DFT results

Stillinger-Weber (force field) run on rhombohedral ordered Cd0.5Zn0.5Se0.5Te0.5 (R3m, #160) finished: average volume per atom = 28.1 Å³ per atom
SevenNet-0 (machine-learned potential) run on In2GaAlN4 (P3m1), (11-20) surface, 8.4 Å film finished: surface energy γ = 1.13 J/m2
DFT (r2SCAN) run on monoclinic ordered In0.5Al0.5P0.5As0.5 (Pm, #6), germanium incorporated on the arsenic sublattice (Ge_As) (site 2 of 3), 1-in-6 replacement (remark: doubtful) finished: net spin magnetic moment per cell = 0.407 μ_B, max. atomic spin moment m_s = 0.074 μ_B
MACE-MPA-0 (machine-learned potential) run on orthorhombic LaCo4Ni (Cmmm, #65) finished: formation enthalpy = -0.06 eV/atom
SevenNet-0+D3(BJ) (machine-learned potential) run on tetragonal ordered BaZr0.5Hf0.5O3 (P4/mmm, #123) finished: average volume per atom = 14.9 Å³ per atom
DFT (PBEsol) run on MgCd2PAs (P3m1), neutral Mg vacancy, 30-atom cell, from the pure elements finished: formation energy = 2.08 eV
DFT (PBEsol) run on Mg3CdF8 (Pmmm), neutral Mg vacancy (site 3 of 3), 36-atom cell finished: avg. 1NN radial relaxation around the defect (+ outward, − inward) = 0.181 Å, maximum host-atom displacement Δr_max = 0.291 Å
AM05 run on BaBi2Cl8 (C2/m) finished: formation enthalpy = -1.42 eV/atom
DFT (r2SCAN) run on Pb3SSeTe (P3m1), neutral Se-on-Pb antisite (next to 3 S and 3 Se), 24-atom cell finished: avg. 1NN radial relaxation around the defect (+ outward, − inward) = 0.056 Å, maximum host-atom displacement Δr_max = 0.186 Å
DFT (PBE) run on trigonal TiNb2CN2 (P-3m1, #164), neutral antisite nitrogen on the carbon sublattice (N_C), cell size N_atoms = 24 finished: avg. 1NN radial relaxation around the defect (+ outward, − inward) = 0.063 Å, maximum host-atom displacement Δr_max = 0.068 Å
DFT (PBE) run on rock-salt lithium iodide finished: highest zone-center phonon frequency of the computed cell = 130.7 cm^-1
hybrid DFT (HSE06) run on InBP2, (11-20) film, about 7 Å thick (on the ordered crystal's own axes), with Sb for the outermost P finished: ionization potential (IP) = 4.98 eV